DFT results

Q: What does DD-r2SCAN give for the Cd_Si defect in beta-Si3N4 (most stable geometry for each charge state) (remark: the supercell may bias an open shell's anisotropy; not checked against measurements)?
A: The slope of the formation energy with tensile biaxial strain in the (001) plane (charge -1, Fermi level at the valence band top) is -403 meV/%, the slope of the formation energy with tensile strain under uniaxial stress along [100] (charge -1, Fermi level at the valence band top, minimum over orientations) is -169 meV/% and the slope of the formation energy with tensile strain under uniaxial stress along [100] (charge -1, Fermi level at the valence band top, maximum over orientations) is -32 meV/%.

Task: estimate the DD-r2SCAN result for Al on Ge's site in rutile GeO2 [P42/mnm] (in its lowest form at each charge) (remark: the supercell may bias an open shell's anisotropy; not checked against measurements).
Answer: slope of the formation energy with tensile biaxial strain in the (001) plane (charge 0) -31 meV/% and slope of the formation energy with tensile strain under uniaxial stress along [100] (charge 0) -8 meV/%

Q: What does r2SCAN meta-GGA give for interstitial O next to interstitial O in cubic Y2O3 [Ia-3] (in its lowest form at each charge) (remark: the supercell may bias an open shell's anisotropy; not checked against measurements)?
A: The slope of the formation energy with tensile biaxial strain in the (001) plane (charge +1, Fermi level at the valence band top, minimum over orientations) is -203 meV/%, the slope of the formation energy with tensile biaxial strain in the (001) plane (charge +1, Fermi level at the valence band top, maximum over orientations) is -119 meV/%, the slope of the formation energy with tensile strain under uniaxial stress along [110] (charge +1, Fermi level at the valence band top, minimum over orientations) is -144 meV/% and the slope of the formation energy with tensile strain under uniaxial stress along [110] (charge +1, Fermi level at the valence band top, maximum over orientations) is -6 meV/%.

Task: estimate the r2SCAN meta-GGA result for the Cr_Al defect in alpha-Al2O3 (most stable geometry for each charge state) (remark: the supercell may bias an open shell's anisotropy; not checked against measurements).
Answer: slope of the formation energy with tensile biaxial strain in the (001) plane (charge +1, Fermi level at the valence band top) 26 meV/% and slope of the formation energy with tensile strain under uniaxial stress along [100] (charge +1, Fermi level at the valence band top) 9 meV/%

Task: estimate the HSE06 hybrid DFT result for the Mg_Sn defect in rutile SnO2 [P4_2/mnm, tetragonal] (most stable geometry for each charge state) (remark: the supercell may bias an open shell's anisotropy; not checked against measurements).
Answer: slope of the formation energy with tensile biaxial strain in the (001) plane (charge 0) -68 meV/% and slope of the formation energy with tensile strain under uniaxial stress along [100] (charge 0) -14 meV/%

Task: estimate the DD-r2SCAN result for the V_Cu-V_Cu associate in Cu2O [Pn-3m, cubic] (most stable geometry for each charge state) (remark: the supercell may bias an open shell's anisotropy; not checked against measurements).
Answer: slope of the formation energy with tensile biaxial strain in the (001) plane (charge 0, minimum over orientations) 29 meV/%, slope of the formation energy with tensile biaxial strain in the (001) plane (charge 0, maximum over orientations) 50 meV/%, slope of the formation energy with tensile strain under uniaxial stress along [110] (charge 0, minimum over orientations) 1 meV/% and slope of the formation energy with tensile strain under uniaxial stress along [110] (charge 0, maximum over orientations) 28 meV/%

Task: estimate the r2SCAN meta-GGA result for the C_O defect in m-HfO2 (most stable geometry for each charge state) (remark: the supercell may bias an open shell's anisotropy; not checked against measurements).
Answer: slope of the formation energy with tensile biaxial strain in the (001) plane (charge +1, Fermi level at the valence band top) -87 meV/% and slope of the formation energy with tensile strain under uniaxial stress along [100] (charge +1, Fermi level at the valence band top) -16 meV/%

Q: What does DD-r2SCAN give for the Re_Si defect in α-quartz SiO2 [P3_221, trigonal] (most stable geometry for each charge state) (remark: the supercell may bias an open shell's anisotropy; not checked against measurements)?
A: The slope of the formation energy with tensile biaxial strain in the (001) plane (charge +2, Fermi level at the valence band top) is 41 meV/%, the slope of the formation energy with tensile strain under uniaxial stress along [100] (charge +2, Fermi level at the valence band top, minimum over orientations) is 14 meV/% and the slope of the formation energy with tensile strain under uniaxial stress along [100] (charge +2, Fermi level at the valence band top, maximum over orientations) is 25 meV/%.

Q: What does DD-r2SCAN give for Tc on Zr's site in monoclinic ZrO2 [P21/c] (in its lowest form at each charge) (remark: the supercell may bias an open shell's anisotropy; not checked against measurements)?
A: The slope of the formation energy with tensile biaxial strain in the (001) plane (charge 0) is 93 meV/% and the slope of the formation energy with tensile strain under uniaxial stress along [100] (charge 0) is -1 meV/%.

Task: estimate the DD-r2SCAN result for the Bi_Ga defect in monoclinic Ga2O3 (most stable geometry for each charge state) (remark: the supercell may bias an open shell's anisotropy; not checked against measurements).
Answer: slope of the formation energy with tensile biaxial strain in the (001) plane (charge +1, Fermi level at the valence band top) -232 meV/% and slope of the formation energy with tensile strain under uniaxial stress along [100] (charge +1, Fermi level at the valence band top) -41 meV/%

Task: estimate the HSE06 hybrid DFT result for N on O's site in MgO [Fm-3m] (in its lowest form at each charge) (remark: the supercell may bias an open shell's anisotropy; not checked against measurements).
Answer: slope of the formation energy with tensile biaxial strain in the (001) plane (charge 0) -44 meV/%, slope of the formation energy with tensile strain under uniaxial stress along [110] (charge 0, minimum over orientations) -42 meV/% and slope of the formation energy with tensile strain under uniaxial stress along [110] (charge 0, maximum over orientations) 0 meV/%

Q: What does DD-r2SCAN give for Ti on Hf's site in HfSiO4 [I41/amd] (in its lowest form at each charge) (remark: the supercell may bias an open shell's anisotropy; not checked against measurements)?
A: The slope of the formation energy with tensile biaxial strain in the (001) plane (charge -1, Fermi level at the valence band top) is 17 meV/% and the slope of the formation energy with tensile strain under uniaxial stress along [100] (charge -1, Fermi level at the valence band top) is 8 meV/%.

Task: estimate the HSE06 hybrid DFT result for N on O's site next to a vacancy of Zn in InGaZnO4 [P2/m] (with its cations ordered, in its lowest form at each charge) (remark: the supercell may bias an open shell's anisotropy; not checked against measurements).
Answer: slope of the formation energy with tensile biaxial strain in the (001) plane (charge -2, Fermi level at the valence band top) -162 meV/% and slope of the formation energy with tensile strain under uniaxial stress along [100] (charge -2, Fermi level at the valence band top) -43 meV/%

Task: estimate the DD-r2SCAN result for the Cu_Hf defect in ordered Hf0.5Zr0.5O2 [Pc, monoclinic] (ordered phase of the alloy, minimum-energy defect configuration at each q) (remark: the supercell may bias an open shell's anisotropy; not checked against measurements).
Answer: slope of the formation energy with tensile biaxial strain in the (001) plane (charge -2, Fermi level at the valence band top) 29 meV/% and slope of the formation energy with tensile strain under uniaxial stress along [100] (charge -2, Fermi level at the valence band top) 36 meV/%

Task: estimate the r2SCAN meta-GGA result for Fe on In's site in bixbyite In2O3 [Ia-3] (in its lowest form at each charge) (remark: the supercell may bias an open shell's anisotropy; not checked against measurements).
Answer: slope of the formation energy with tensile biaxial strain in the (001) plane (charge 0, minimum over orientations) 71 meV/%, slope of the formation energy with tensile biaxial strain in the (001) plane (charge 0, maximum over orientations) 75 meV/%, slope of the formation energy with tensile strain under uniaxial stress along [110] (charge 0, minimum over orientations) 18 meV/% and slope of the formation energy with tensile strain under uniaxial stress along [110] (charge 0, maximum over orientations) 30 meV/%

Q: What does HSE06 hybrid DFT give for N on O's site next to N on O's site in hexagonal La2O3 [P-3m1] (in its lowest form at each charge) (remark: the supercell may bias an open shell's anisotropy; not checked against measurements)?
A: The slope of the formation energy with tensile biaxial strain in the (001) plane (charge +3, Fermi level at the valence band top) is -11 meV/%, the slope of the formation energy with tensile strain under uniaxial stress along [100] (charge +3, Fermi level at the valence band top, minimum over orientations) is -40 meV/% and the slope of the formation energy with tensile strain under uniaxial stress along [100] (charge +3, Fermi level at the valence band top, maximum over orientations) is 63 meV/%.

Q: What does DD-r2SCAN give for the V_Si defect in zircon (ZrSiO4) (most stable geometry for each charge state) (remark: a doubtful state; the supercell may bias an open shell's anisotropy; not checked against measurements)?
A: The slope of the formation energy with tensile biaxial strain in the (001) plane (charge -1, Fermi level at the valence band top) is -113 meV/%, the slope of the formation energy with tensile strain under uniaxial stress along [100] (charge -1, Fermi level at the valence band top, minimum over orientations) is -62 meV/% and the slope of the formation energy with tensile strain under uniaxial stress along [100] (charge -1, Fermi level at the valence band top, maximum over orientations) is -45 meV/%.

Task: estimate the HSE06 hybrid DFT result for the V_O-F_O associate in cubic Sc2O3 (most stable geometry for each charge state) (remark: the supercell may bias an open shell's anisotropy; not checked against measurements).
Answer: slope of the formation energy with tensile biaxial strain in the (001) plane (charge 0, minimum over orientations) -60 meV/%, slope of the formation energy with tensile biaxial strain in the (001) plane (charge 0, maximum over orientations) 0 meV/%, slope of the formation energy with tensile strain under uniaxial stress along [110] (charge 0, minimum over orientations) -32 meV/% and slope of the formation energy with tensile strain under uniaxial stress along [110] (charge 0, maximum over orientations) 12 meV/%